Computed values

4-atom iron nucleus on clean WC(0001) (W-terminated), best structure from the search, no reaction with the substrate by r²SCAN+rVV10 (remark: this method missed its lab check) → binding energy per atom relative to isolated adatoms (positive = bound) 0.19 eV, energy to remove one atom from the cluster as an isolated adatom 0.26 eV, E_form per atom (vs. bulk metal) 0.39 eV, cohesive energy per atom of the adsorbed cluster, including its bonding to the surface, vs. free atoms (positive = bound) 4.50 eV, energy to split into supported clusters of 2 and 2 atoms 0.59 eV
amorphous InGaZnO4 of low density (5.24 g/cm³), O atom (bonded to 2 In, 1 Ga and 1 Zn; 2.67 Å from the defect) at an O vacancy with one H 2.6 Å away (charge -1; as H on metal; the missing O was bonded to 2 In and 2 Zn; the metals nearest to the vacant site are In at 1.6 Å, In at 2.0 Å, Zn at 2.2 Å, Zn at 2.3 Å and Ga at 3.4 Å) by r2SCAN (remark: not checked against measurements; a learned potential made the glass; metals trap two of the electrons, and in HSE06 such forms are almost never as stable as charge +1; without the cell's charged background, about 0.2 eV higher per unit of positive charge; with the core hole its sign may differ) → O 1s XPS binding energy shift (initial-state approximation) referenced to the mean of all O sites in the defect-free film -0.15 eV, O 1s binding energy shift without final-state effects, relative to the same atom in the absence of the defect -0.02 eV
CO/anatase-TiO₂(001), clean surface, molecularly adsorbed at 0.78 per nm² by r²SCAN+rVV10 (remark: the real surface's reconstruction is left out; the surface is metastable, as it has a lower form; a bond of the surface opens) → net atoms-in-molecules (Bader) charge on the adsorbate 0.14 e, adsorption-induced change in vacuum level, ΔE_vac 0.49 eV
gaseous Fe(CO)3(thf)⁻, doublet, anion of: tricarbonyl(tetrahydrofuran)iron by ωB97X-D3(BJ) → distance from the iron centre to a ligand carbon atom 1.771 Å, distance from the iron centre to a ligand oxygen atom 2.176 Å, smallest carbon–iron–carbon angle 99 °, largest ∠C–Fe–C 120 °, min ∠C-Fe-O 109 °, maximum C-Fe-O angle 113 °
a-InGaZnO (In:Ga:Zn = 3:1:1), H that isn't a hydroxyl's at an O vacancy holding one H (charge 0; with one electron trapped on metals) by LAK on r²SCAN geometries (remark: not checked against measurements; a learned potential made the glass; such forms are almost never the stable ones; most sites may ionize in a larger cell; some sites aren't minima in HSE06; some sites have a separate and much higher structure than the next lower charge's) → site-averaged isotropic hyperfine constant of ¹H (12 sites) 85 MHz, min a_iso(¹H) over 12 sites 23 MHz, A_iso(¹H) (maximum of 12 sites) 236 MHz, 1σ width of the distribution of ¹H isotropic hyperfine couplings over 12 sites 56 MHz, isotropic ¹H hyperfine coupling, mean over the 4 sites where it's bonded to 2 In 78 MHz, a_iso(¹H), mean of 5 sites with 1 In and 1 Zn bonded 106 MHz
β-Si₃N₄(0001) with 6.0 × 10¹⁴ OH/cm² and 6.0 × 10¹⁴ NH/cm², etch step (*N)2(*NH)SiF + HF(g) → (*N)2SiF2···*NH2 (HF adding across the Si-N back bond (to *NH), with a neighbouring group of the surface as the proton's relay), cell area 1.50 nm² by HSE06-D3(BJ)//r²SCAN+rVV10 with a CCSD(T) cluster correction (remark: r2SCAN+rVV10 missed its lab check on barriers; the surface is metastable, as it has a lower form) → activation energy from the adsorbed state 1.49 eV
cubic ZrN in Fm3̄m, stretched along [100] with all other stress components relaxed to a constant 8 GPa hydrostatic pressure, stress and strain in excess of their hydrostatic values by r2SCAN (remark: past the first instability in r2SCAN) → volume change at 10% tensile strain 6.9 %, volume change at 12.5% tensile strain 8.6 %, volume change at 13.4% tensile strain 9.3 %, volume change at 15% tensile strain 10.3 %, volume change at 17.5% tensile strain 12.0 %
H interstitial in an amorphous Ga-Sn mixed oxide (Ga:Sn = 1:1 by moles of metal), per-site values, averaged by HISS (remark: a learned potential made the glass; not checked against measurements) → position of the (+1/-1) defect level below the bottom of the conduction band (hydride centres only in the -1 state) -0.66 eV